Relaxed structures from a DFT study of these cases:
- bis(ethylcyclopentadienyl)ruthenium adsorbed on a full inhibitor layer of (dimethylamino)trimethylsilane (bound by SiMe3(NMe2) → SiC5H14N* + ½ H2; 2.2 per nm²) on bare Ru(10-10)
- the reaction Ru(EtCp)2 → C14H17Ru* + H* (by C-H scission; Ru(EtCp)2 = bis(ethylcyclopentadienyl)ruthenium) at a full inhibitor layer of (dimethylamino)trimethylsilane (bound by SiMe3(NMe2) → SiC5H14N* + ½ H2; 2.2 per nm²) on bare Ru(10-10)
- the reaction [C5H14NSi]* + Ru(EtCp)2 → EtCp* + [C5H14NSi]Ru(EtCp)* (Ru(EtCp)2 = bis(ethylcyclopentadienyl)ruthenium) at a full inhibitor layer of (dimethylamino)trimethylsilane (bound by SiMe3(NMe2) → SiC5H14N* + ½ H2; 2.2 per nm²) on bare Ru(10-10)
- bis(ethylcyclopentadienyl)ruthenium adsorbed on a full inhibitor layer of (dimethylamino)trimethylsilane (bound by SiMe3(NMe2) → SiC5H14N* + ½ H2; 2.2 per nm²), less one molecule per cell, on bare Ru(10-10)
- the reaction Ru(EtCp)2 → C14H17Ru* + H* (by C-H scission; Ru(EtCp)2 = bis(ethylcyclopentadienyl)ruthenium) at a full inhibitor layer of (dimethylamino)trimethylsilane (bound by SiMe3(NMe2) → SiC5H14N* + ½ H2; 2.2 per nm²), less one molecule per cell, on bare Ru(10-10)

They can include metastable forms and reference structures, such as a clean host or a free molecule. Learned potentials proposed many of the starting structures, and made any amorphous part.

A slab (C24H46N2Ru65Si2, net moment 0.5 μB), relaxed in r2SCAN+rVV10 with the first 32 atoms held:
139
Lattice="10.788 0 0 -5.394 8.5036 0 0 0 30" pbc="T T F"
Ru 0 1.063 6
Ru 2.697 1.063 6
Ru 5.394 1.063 6
Ru 8.091 1.063 6
Ru -2.697 5.315 6
Ru 0 5.315 6
Ru 2.697 5.315 6
Ru 5.394 5.315 6
Ru -1.349 3.189 6.779
Ru 1.349 3.189 6.779
Ru 4.046 3.189 6.779
Ru 6.743 3.189 6.779
Ru -4.045 7.441 6.779
Ru -1.348 7.441 6.779
Ru 1.349 7.441 6.779
Ru 4.046 7.441 6.779
Ru 1.349 1.063 8.336
Ru 4.045 1.063 8.336
Ru 6.743 1.063 8.336
Ru 9.44 1.063 8.336
Ru -1.349 5.315 8.336
Ru 1.349 5.315 8.336
Ru 4.046 5.315 8.336
Ru 6.743 5.315 8.336
Ru 0 3.189 9.114
Ru 2.697 3.189 9.114
Ru 5.394 3.189 9.114
Ru 8.091 3.189 9.114
Ru -2.697 7.441 9.114
Ru 0 7.441 9.114
Ru 2.697 7.441 9.114
Ru 5.394 7.441 9.114
Ru -0.005 1.053 10.698
Ru 2.698 1.064 10.703
Ru 5.394 1.066 10.703
Ru 8.09 1.061 10.705
Ru -2.701 5.32 10.705
Ru -0.003 5.315 10.708
Ru 2.697 5.301 10.703
Ru 5.39 5.315 10.704
Ru 1.342 3.192 11.448
Ru 4.029 7.435 11.438
Ru -1.349 3.192 11.483
Ru 4.056 3.195 11.462
Ru 6.736 3.192 11.474
Ru -4.064 7.446 11.487
Ru -1.348 7.448 11.485
Ru 1.347 7.437 11.481
Ru 9.456 1.039 12.993
Ru 1.354 1.105 12.985
Ru 4.052 1.094 12.999
Ru 6.743 1.061 12.997
Ru -1.355 5.329 13.015
Ru 1.362 5.299 13.008
Ru 4.061 5.326 13.004
Ru 6.747 5.311 13.004
Ru -0.016 3.198 13.69
Ru 8.117 3.175 13.674
Ru 0.012 7.426 13.696
Ru 2.68 7.432 13.707
Ru -2.726 7.457 13.7
Ru 2.698 3.147 13.766
Ru 5.419 3.179 13.756
Ru 5.435 7.444 13.752
H 1.599 0.161 15.707
H 4.219 0.267 15.73
C -4.497 7.814 15.676
H 2.838 8.2 15.726
C 2.685 3.386 15.847
H -0.74 2.089 15.94
H 6.806 4.886 15.912
H 6.647 1.298 16.009
H 7.699 2.734 15.963
N 5.623 3.151 15.987
H 2.743 4.468 16.012
H -3.977 6.935 16.08
H 1.717 3.066 16.248
H 5.088 5.191 16.187
H 3.283 6.54 16.253
C 6.766 2.314 16.381
C 5.916 4.528 16.438
H 0.422 6.552 16.551
C 3.261 7.59 16.559
C 4.105 0.696 16.735
Si 4.068 2.554 16.728
C -0.586 1.679 16.949
Si 4.953 8.322 16.917
H 3.171 0.312 17.15
H 4.906 0.309 17.371
H 0.302 2.156 17.369
C 0.131 5.914 17.376
H 2.549 7.691 17.386
H 6.89 2.304 17.475
H 6.103 4.549 17.518
H -2.083 6.203 17.476
H 9.357 1.982 17.575
C -1.196 5.722 17.863
H 2.069 5.006 18.03
C 1.002 5.091 18.151
C 4.097 3.057 18.545
N 5.359 7.864 18.551
H 1.5 0.788 18.679
H 4.047 4.136 18.688
H 3.949 6.332 18.775
C -1.158 4.771 18.934
H 3.214 2.629 19.031
H 7.891 3.565 18.967
H 6.402 0.76 19.1
H 4.973 2.686 19.086
C 0.21 4.381 19.105
H 5.616 5.837 19.147
H -3.373 7.643 19.071
C 4.894 6.666 19.206
C -4.208 8.358 19.152
Ru 0.052 6.512 19.485
C -2.348 4.219 19.658
H 0.582 3.677 19.834
C 6.072 0.071 19.864
H -3.032 5.038 19.9
H 3.863 0.426 19.967
H 1.035 0.06 20.221
H 4.725 6.855 20.276
C -0.663 8.397 20.325
H 2.586 7.584 20.482
C 1.517 7.684 20.599
H -1.404 2.551 20.671
C -2.005 3.43 20.914
C -0.645 7.398 21.346
H 7.878 3.082 21.415
C 0.704 6.944 21.516
H -1.437 4.045 21.615
H -1.502 7.038 21.898
H 2.052 5.422 22.122
C 1.199 5.969 22.534
H 0.42 5.228 22.736
H 2.401 7.387 23.657
C 1.607 6.659 23.837
H 0.761 7.193 24.275
H 1.968 5.935 24.569

A slab (C24H46N2Ru65Si2, net moment 0.5 μB), relaxed in r2SCAN+rVV10 with the first 32 atoms held:
139
Lattice="10.788 0 0 -5.394 8.5036 0 0 0 30" pbc="T T F"
Ru 0 1.063 6
Ru 2.697 1.063 6
Ru 5.394 1.063 6
Ru 8.091 1.063 6
Ru -2.697 5.315 6
Ru 0 5.315 6
Ru 2.697 5.315 6
Ru 5.394 5.315 6
Ru -1.349 3.189 6.779
Ru 1.349 3.189 6.779
Ru 4.046 3.189 6.779
Ru 6.743 3.189 6.779
Ru -4.045 7.441 6.779
Ru -1.348 7.441 6.779
Ru 1.349 7.441 6.779
Ru 4.046 7.441 6.779
Ru 1.349 1.063 8.336
Ru 4.045 1.063 8.336
Ru 6.743 1.063 8.336
Ru 9.44 1.063 8.336
Ru -1.349 5.315 8.336
Ru 1.349 5.315 8.336
Ru 4.046 5.315 8.336
Ru 6.743 5.315 8.336
Ru 0 3.189 9.114
Ru 2.697 3.189 9.114
Ru 5.394 3.189 9.114
Ru 8.091 3.189 9.114
Ru -2.697 7.441 9.114
Ru 0 7.441 9.114
Ru 2.697 7.441 9.114
Ru 5.394 7.441 9.114
Ru -0.005 1.054 10.701
Ru 2.697 1.067 10.704
Ru 5.393 1.068 10.705
Ru 8.09 1.06 10.704
Ru -2.7 5.32 10.706
Ru -0.004 5.314 10.709
Ru 2.697 5.303 10.704
Ru 5.39 5.315 10.704
Ru 1.345 3.192 11.45
Ru 4.028 7.435 11.443
Ru -1.348 3.191 11.485
Ru 4.056 3.194 11.458
Ru 6.735 3.19 11.473
Ru -4.065 7.446 11.486
Ru -1.348 7.448 11.488
Ru 1.343 7.436 11.478
Ru 9.458 1.046 12.992
Ru 1.357 1.106 12.989
Ru 4.043 1.101 13.001
Ru 6.743 1.064 12.995
Ru -1.354 5.324 13.014
Ru 1.357 5.297 13.007
Ru 4.061 5.312 13.002
Ru 6.749 5.304 13.003
Ru -0.018 3.196 13.692
Ru 8.118 3.173 13.681
Ru 0.002 7.434 13.691
Ru 2.68 7.431 13.707
Ru 5.436 7.43 13.733
Ru -2.723 7.455 13.69
Ru 2.695 3.182 13.789
Ru 5.42 3.171 13.765
H 2.848 8.343 15.505
H 1.447 0.207 15.741
H 4.275 0.272 15.707
C -4.55 7.793 15.683
C 2.626 3.282 15.894
H 6.702 4.964 15.888
H 3.074 6.555 15.898
H 7.709 2.848 15.994
N 5.613 3.173 15.989
H 6.715 1.37 16.075
H -3.942 6.956 16.052
H -0.698 1.98 16.194
H 1.709 2.793 16.248
H 2.534 4.342 16.163
H 4.968 5.183 16.154
C 3.109 7.582 16.291
C 6.79 2.4 16.417
C 5.831 4.572 16.418
C 4.15 0.673 16.724
Si 4.08 2.534 16.741
H 0.565 5.885 16.781
Si 4.82 8.103 16.876
H 2.309 7.685 17.031
H 3.205 0.278 17.108
H -2.09 6.056 17.091
C -0.648 1.448 17.155
H 4.945 0.268 17.356
H 6.909 2.43 17.511
H 6.005 4.634 17.498
C -0.012 5.379 17.544
H 0.242 1.803 17.681
H 9.271 1.752 17.745
C -1.427 5.462 17.703
H -3.595 7.494 18.293
N 5.106 7.23 18.359
C 4.145 3.073 18.545
C 0.49 4.478 18.533
H 4.053 4.157 18.645
H 1.527 4.204 18.663
C -1.796 4.611 18.792
H 3.098 6.786 18.83
C -4.401 7.377 19.02
H 3.309 2.623 19.086
H 5.059 2.758 19.058
H -2.798 4.451 19.165
H 6.471 0.126 19.295
C -0.612 3.991 19.311
C 4.039 7.036 19.322
H 3.78 0.332 19.487
Ru -0.464 6.149 19.547
H 6.62 6.486 19.617
H -4.369 8.243 19.704
H -1.062 2.047 20.034
H 4.287 6.204 19.995
H 3.868 7.923 19.959
C 0.441 8.084 19.978
H 1.394 2.121 20.067
C -0.981 8.198 20.082
C -0.573 2.961 20.398
C 0.834 2.615 20.864
C 0.875 7.129 20.951
H 1.387 3.512 21.15
H 1.893 6.815 21.129
C -1.417 7.316 21.118
H -1.177 3.307 21.242
H -2.439 7.172 21.44
H 0.81 1.937 21.718
C -0.273 6.648 21.662
H 0.577 5.033 22.753
H -1.176 5.101 22.808
C -0.272 5.718 22.831
C -0.204 6.475 24.159
H 0.698 7.089 24.21
H -1.063 7.139 24.27
H -0.195 5.785 25.005

A slab (C10H28N2Ru64Si2, net moment 0.4 μB), relaxed in r2SCAN+rVV10 with the first 32 atoms held:
106
Lattice="10.788 0 0 -5.394 8.5036 0 0 0 27.5" pbc="T T F"
Ru 0 1.063 6
Ru 2.697 1.063 6
Ru 5.394 1.063 6
Ru 8.091 1.063 6
Ru -2.697 5.315 6
Ru 0 5.315 6
Ru 2.697 5.315 6
Ru 5.394 5.315 6
Ru -1.349 3.189 6.779
Ru 1.349 3.189 6.779
Ru 4.046 3.189 6.779
Ru 6.743 3.189 6.779
Ru -4.045 7.441 6.779
Ru -1.348 7.441 6.779
Ru 1.349 7.441 6.779
Ru 4.046 7.441 6.779
Ru 1.349 1.063 8.336
Ru 4.045 1.063 8.336
Ru 6.743 1.063 8.336
Ru 9.44 1.063 8.336
Ru -1.349 5.315 8.336
Ru 1.349 5.315 8.336
Ru 4.046 5.315 8.336
Ru 6.743 5.315 8.336
Ru 0 3.189 9.114
Ru 2.697 3.189 9.114
Ru 5.394 3.189 9.114
Ru 8.091 3.189 9.114
Ru -2.697 7.441 9.114
Ru 0 7.441 9.114
Ru 2.697 7.441 9.114
Ru 5.394 7.441 9.114
Ru -0.003 1.056 10.701
Ru 2.699 1.068 10.703
Ru 5.393 1.066 10.707
Ru 8.091 1.062 10.703
Ru -2.7 5.32 10.706
Ru -0.003 5.315 10.708
Ru 2.698 5.303 10.702
Ru 5.391 5.315 10.702
Ru 1.347 3.194 11.449
Ru 4.028 7.433 11.442
Ru -1.348 3.191 11.484
Ru 4.058 3.193 11.456
Ru 6.735 3.188 11.473
Ru -4.062 7.444 11.487
Ru -1.348 7.447 11.486
Ru 1.347 7.436 11.481
Ru 9.456 1.047 12.993
Ru 1.358 1.106 12.988
Ru 4.041 1.094 13.003
Ru 6.746 1.063 12.998
Ru -1.354 5.327 13.016
Ru 1.355 5.296 13.007
Ru 4.063 5.306 13.001
Ru 6.746 5.3 13.003
Ru -0.018 3.195 13.689
Ru 8.119 3.175 13.682
Ru 0.006 7.434 13.694
Ru 2.684 7.432 13.706
Ru 5.439 7.447 13.727
Ru -2.728 7.452 13.703
Ru 2.693 3.185 13.782
Ru 5.416 3.164 13.768
C -4.428 7.775 15.637
H 2.945 8.272 15.585
H 1.568 0.191 15.711
H 4.29 0.199 15.847
C 2.586 3.222 15.885
H 6.696 4.929 15.915
H 3.228 6.493 15.916
H 7.681 2.812 16.001
N 5.589 3.144 15.996
H -3.802 6.93 15.964
H 6.69 1.335 16.069
H 1.691 2.674 16.208
H 2.434 4.269 16.177
H 4.96 5.156 16.162
H -0.695 1.942 16.305
C 3.258 7.505 16.34
C 6.763 2.362 16.422
C 5.816 4.539 16.432
C 4.16 0.663 16.833
Si 4.05 2.522 16.758
Si 4.983 8.043 16.888
H 2.488 7.56 17.115
C -0.566 1.376 17.237
H 3.235 0.27 17.262
H 4.981 0.343 17.48
H 6.875 2.383 17.516
H 5.974 4.592 17.513
H 0.318 1.763 17.75
H 9.355 1.58 17.874
H -3.369 6.966 18.002
N 5.352 7.152 18.34
C 4.06 3.111 18.546
H 3.921 4.191 18.622
C -4.081 6.997 18.826
H 3.222 2.634 19.063
H 4.971 2.843 19.089
H 3.38 7.207 19.08
H 6.803 6.055 19.384
C 4.407 7.144 19.441
H -3.779 7.809 19.508
H 4.499 6.213 20.014
H 4.574 7.977 20.144

A slab (C24H46N2Ru65Si2, net moment 0.5 μB), relaxed in r2SCAN+rVV10 with the first 32 atoms held:
139
Lattice="10.788 0 0 -5.394 8.5036 0 0 0 30" pbc="T T F"
Ru 0 1.063 6
Ru 2.697 1.063 6
Ru 5.394 1.063 6
Ru 8.091 1.063 6
Ru -2.697 5.315 6
Ru 0 5.315 6
Ru 2.697 5.315 6
Ru 5.394 5.315 6
Ru -1.349 3.189 6.779
Ru 1.349 3.189 6.779
Ru 4.046 3.189 6.779
Ru 6.743 3.189 6.779
Ru -4.045 7.441 6.779
Ru -1.348 7.441 6.779
Ru 1.349 7.441 6.779
Ru 4.046 7.441 6.779
Ru 1.349 1.063 8.336
Ru 4.045 1.063 8.336
Ru 6.743 1.063 8.336
Ru 9.44 1.063 8.336
Ru -1.349 5.315 8.336
Ru 1.349 5.315 8.336
Ru 4.046 5.315 8.336
Ru 6.743 5.315 8.336
Ru 0 3.189 9.114
Ru 2.697 3.189 9.114
Ru 5.394 3.189 9.114
Ru 8.091 3.189 9.114
Ru -2.697 7.441 9.114
Ru 0 7.441 9.114
Ru 2.697 7.441 9.114
Ru 5.394 7.441 9.114
Ru 0 1.054 10.694
Ru 2.699 1.064 10.704
Ru 5.395 1.06 10.699
Ru 8.091 1.065 10.703
Ru -2.699 5.319 10.715
Ru -0.001 5.325 10.704
Ru 2.696 5.3 10.707
Ru 5.392 5.312 10.705
Ru 1.364 7.442 11.439
Ru 4.027 7.437 11.424
Ru -1.345 3.188 11.473
Ru 1.344 3.195 11.461
Ru 4.056 3.191 11.477
Ru 6.731 3.184 11.481
Ru -4.063 7.449 11.499
Ru -1.341 7.452 11.498
Ru 6.736 1.038 13
Ru 9.447 1.035 12.984
Ru 1.35 1.103 12.987
Ru 4.052 1.089 13.01
Ru -1.314 5.316 13.004
Ru 1.345 5.334 12.997
Ru 4.068 5.342 12.999
Ru 6.701 5.308 13.006
Ru -0.008 3.18 13.684
Ru 8.111 3.171 13.665
Ru 2.699 7.431 13.702
Ru -2.718 7.47 13.693
Ru 2.694 3.155 13.751
Ru 5.408 3.157 13.768
Ru 0.002 7.458 13.78
Ru 5.401 7.459 13.768
H -2.687 5.693 14.237
H -0.977 2.114 15.621
H 1.617 0.042 15.714
C 2.716 3.872 15.734
H 2.932 4.946 15.723
C -4.627 7.844 15.708
H -0.185 4.924 15.78
C -0.443 7.055 15.805
H 2.81 8.063 15.822
H 7.006 4.721 15.895
H 3.494 0.721 15.989
H 7.517 2.388 16.037
N 5.563 3.181 16.023
H -1.525 7.161 15.968
H -4.259 6.906 16.141
H 6.236 1.182 16.168
H 1.716 3.76 16.163
H 5.345 5.272 16.158
H 0.023 7.913 16.302
C 6.073 4.505 16.425
C 6.537 2.178 16.485
C 0.041 5.776 16.451
H 1.127 5.798 16.542
C -0.586 1.954 16.643
H 0.394 2.433 16.71
Si 3.921 2.979 16.787
H 3.351 6.702 16.845
C 3.282 7.792 16.793
Si 10.357 0.119 16.93
C 3.523 1.191 16.973
H -1.256 2.463 17.34
H 2.532 1.091 17.428
H 6.276 4.526 17.502
H 4.222 0.635 17.596
H 6.653 2.216 17.579
H -2.648 6.24 17.649
H 2.58 8.118 17.566
C -0.566 5.44 17.777
C -1.919 5.652 18.187
H 5.714 6.368 18.41
C 4.012 3.688 18.531
N -5.217 8.456 18.549
H 3.983 4.779 18.565
H 1.086 4.308 18.763
C 0.056 4.638 18.787
H 6.283 0.343 18.91
H 0.217 1.995 19.028
H 3.145 3.32 19.089
H 4.898 3.351 19.079
C 5.87 7.169 19.134
C -2.141 4.96 19.419
C 0.405 1.026 19.484
H -3.873 7.123 19.472
H 2.811 6.996 19.604
H 3.727 0.708 19.714
Ru -0.61 6.472 19.738
C -0.914 4.33 19.793
C 0.42 8.393 19.771
H 1.442 1.016 19.856
H -3.066 4.924 19.977
H 5.23 6.961 20.004
C 4.463 0.084 20.195
H -0.248 0.939 20.367
C 2.498 7.073 20.649
H -0.75 3.735 20.679
C 1.063 7.499 20.69
H 2.131 4.969 20.987
H 3.115 7.868 21.089
H 3.81 5.454 21.251
C 2.771 5.763 21.376
C -1.135 7.815 21.376
C 0.091 7.15 21.683
H -2.054 7.745 21.937
H 2.58 5.855 22.447
H 0.251 6.481 22.514

A slab (C24H46N2Ru65Si2, net moment 0.2 μB), relaxed in r2SCAN+rVV10 with the first 32 atoms held:
139
Lattice="10.788 0 0 -5.394 8.5036 0 0 0 30" pbc="T T F"
Ru 0 1.063 6
Ru 2.697 1.063 6
Ru 5.394 1.063 6
Ru 8.091 1.063 6
Ru -2.697 5.315 6
Ru 0 5.315 6
Ru 2.697 5.315 6
Ru 5.394 5.315 6
Ru -1.349 3.189 6.779
Ru 1.349 3.189 6.779
Ru 4.046 3.189 6.779
Ru 6.743 3.189 6.779
Ru -4.045 7.441 6.779
Ru -1.348 7.441 6.779
Ru 1.349 7.441 6.779
Ru 4.046 7.441 6.779
Ru 1.349 1.063 8.336
Ru 4.045 1.063 8.336
Ru 6.743 1.063 8.336
Ru 9.44 1.063 8.336
Ru -1.349 5.315 8.336
Ru 1.349 5.315 8.336
Ru 4.046 5.315 8.336
Ru 6.743 5.315 8.336
Ru 0 3.189 9.114
Ru 2.697 3.189 9.114
Ru 5.394 3.189 9.114
Ru 8.091 3.189 9.114
Ru -2.697 7.441 9.114
Ru 0 7.441 9.114
Ru 2.697 7.441 9.114
Ru 5.394 7.441 9.114
Ru -0.001 1.056 10.695
Ru 2.698 1.063 10.702
Ru 5.393 1.06 10.699
Ru 8.093 1.068 10.701
Ru -2.7 5.322 10.709
Ru 0 5.324 10.707
Ru 2.693 5.297 10.71
Ru 5.393 5.311 10.706
Ru 1.35 3.191 11.45
Ru 1.361 7.439 11.447
Ru 4.026 7.437 11.426
Ru -1.347 3.192 11.482
Ru 4.054 3.19 11.479
Ru 6.728 3.181 11.469
Ru -4.062 7.447 11.494
Ru -1.348 7.448 11.489
Ru 6.739 1.036 12.991
Ru 9.454 1.03 12.986
Ru 1.355 1.115 12.982
Ru 4.055 1.078 13.009
Ru -1.352 5.341 13.007
Ru 1.358 5.319 12.999
Ru 4.074 5.334 13.003
Ru 6.732 5.305 12.998
Ru -0.017 3.177 13.703
Ru 8.118 3.156 13.676
Ru 2.704 7.422 13.692
Ru -2.742 7.455 13.696
Ru 2.71 3.16 13.767
Ru 5.422 3.164 13.76
Ru 5.422 7.448 13.761
Ru 0 7.46 13.779
H -1.418 4.147 14.564
H -0.875 1.974 15.713
C -4.429 7.735 15.655
H -3.585 8.45 15.667
C 2.83 3.824 15.768
H 7.094 4.693 15.828
H 0.218 4.902 15.808
H 3.049 4.897 15.761
C -0.346 6.967 15.796
H 3.048 7.855 15.912
H 3.639 0.658 15.993
H 7.64 2.37 15.994
N 5.672 3.14 16.003
H -1.433 6.948 15.956
H 6.372 1.143 16.112
H -4.053 6.794 16.073
H 1.838 3.715 16.215
H 5.441 5.228 16.171
H 0.019 7.888 16.264
C 6.661 2.139 16.441
C 6.187 4.465 16.398
C 0.295 5.777 16.472
H 1.363 5.953 16.605
C -0.405 1.818 16.694
H 0.555 2.338 16.689
Si 4.047 2.923 16.796
C 3.527 7.66 16.894
C 3.663 1.132 16.974
H 3.576 6.576 17.027
Si 5.209 8.495 16.95
H 2.673 1.019 17.431
H -1.041 2.289 17.448
H 6.786 2.163 17.534
H 6.434 4.475 17.465
H 4.366 0.586 17.601
H -2.433 6.059 17.653
H 2.852 8.061 17.656
C -0.311 5.369 17.778
C -1.675 5.506 18.185
H 5.932 6.228 18.441
C 4.181 3.606 18.549
N -4.896 8.322 18.538
H 4.144 4.696 18.608
H 1.387 4.293 18.747
C 0.345 4.578 18.775
H 6.469 0.276 18.958
H 0.644 1.866 18.985
H 3.339 3.216 19.131
H 5.089 3.268 19.059
C 6.103 7.033 19.157
C -1.865 4.789 19.408
C 0.711 0.897 19.474
H -3.658 6.94 19.533
H 3.892 0.599 19.702
Ru -0.401 6.37 19.749
H 3.012 6.97 19.695
C -0.61 4.212 19.775
C 0.593 8.312 19.804
H 1.703 0.816 19.941
H -2.789 4.694 19.958
H 5.421 6.873 20.006
C -0.771 8.484 20.196
H -0.028 0.882 20.292
H -0.423 3.604 20.647
C 2.67 7.029 20.733
C 1.229 7.43 20.739
H 2.335 4.913 21.024
H 3.263 7.828 21.199
H 3.995 5.427 21.352
C 2.946 5.713 21.448
C -0.988 7.711 21.374
C 0.24 7.067 21.711
H -1.915 7.637 21.921
H 2.718 5.783 22.513
H 0.397 6.415 22.555

A slab (C10H28N2Ru64Si2, net moment 0.5 μB), relaxed in r2SCAN+rVV10 with the first 32 atoms held:
106
Lattice="10.788 0 0 -5.394 8.5036 0 0 0 27.5" pbc="T T F"
Ru 0 1.063 6
Ru 2.697 1.063 6
Ru 5.394 1.063 6
Ru 8.091 1.063 6
Ru -2.697 5.315 6
Ru 0 5.315 6
Ru 2.697 5.315 6
Ru 5.394 5.315 6
Ru -1.349 3.189 6.779
Ru 1.349 3.189 6.779
Ru 4.046 3.189 6.779
Ru 6.743 3.189 6.779
Ru -4.045 7.441 6.779
Ru -1.348 7.441 6.779
Ru 1.349 7.441 6.779
Ru 4.046 7.441 6.779
Ru 1.349 1.063 8.336
Ru 4.045 1.063 8.336
Ru 6.743 1.063 8.336
Ru 9.44 1.063 8.336
Ru -1.349 5.315 8.336
Ru 1.349 5.315 8.336
Ru 4.046 5.315 8.336
Ru 6.743 5.315 8.336
Ru 0 3.189 9.114
Ru 2.697 3.189 9.114
Ru 5.394 3.189 9.114
Ru 8.091 3.189 9.114
Ru -2.697 7.441 9.114
Ru 0 7.441 9.114
Ru 2.697 7.441 9.114
Ru 5.394 7.441 9.114
Ru -0.003 1.053 10.695
Ru 2.698 1.062 10.702
Ru 5.392 1.067 10.702
Ru 8.089 1.063 10.701
Ru -2.7 5.323 10.705
Ru -0.002 5.312 10.707
Ru 2.696 5.3 10.703
Ru 5.388 5.311 10.705
Ru 4.028 7.435 11.423
Ru -1.35 3.192 11.479
Ru 1.346 3.192 11.46
Ru 4.051 3.193 11.479
Ru 6.737 3.19 11.474
Ru -4.062 7.446 11.486
Ru -1.346 7.448 11.48
Ru 1.345 7.438 11.472
Ru 9.448 1.026 12.984
Ru 1.356 1.108 12.982
Ru 4.052 1.087 13.007
Ru 6.749 1.059 12.996
Ru -1.354 5.337 13.013
Ru 1.357 5.305 13.007
Ru 4.069 5.339 13.003
Ru 6.744 5.309 13
Ru -0.018 3.187 13.694
Ru 8.117 3.186 13.665
Ru 0.019 7.427 13.698
Ru 2.675 7.427 13.686
Ru -2.738 7.464 13.717
Ru 2.707 3.145 13.775
Ru 5.426 3.162 13.763
Ru 5.435 7.449 13.751
H -0.866 1.969 15.638
C -4.326 7.703 15.604
H -3.445 8.385 15.609
C 2.837 3.797 15.778
H 3.195 4.836 15.764
H 7.123 4.636 15.871
H 4.041 0.44 16.047
H 7.641 2.317 15.982
N 5.679 3.099 16.006
H 3.094 7.952 15.985
H 6.372 1.093 16.062
H -4 6.758 16.053
H 1.846 3.84 16.243
H 5.477 5.188 16.199
C 6.662 2.079 16.421
H 0.667 2.354 16.449
C 6.206 4.411 16.428
C -0.292 1.848 16.572
Si 4.047 2.829 16.778
Si 10.727 0.023 16.879
H 3.703 6.6 16.947
C 3.652 7.69 16.902
C 3.844 0.991 16.973
H 2.832 0.746 17.302
H -0.851 2.343 17.371
H 6.778 2.067 17.515
H 6.434 4.41 17.5
H 4.528 0.623 17.744
H 3.055 8.033 17.753
H 5.895 6.302 18.402
C 4.132 3.518 18.529
N -4.745 8.39 18.456
H 4.185 4.608 18.556
H 0.953 1.93 18.819
H 4.973 3.117 19.102
H 3.218 3.227 19.055
C 6.269 7.093 19.052
H -3.45 6.902 19.228
C 1.067 0.967 19.316
H 2.124 0.862 19.603
H 5.752 6.998 20.017
H 0.48 0.995 20.246
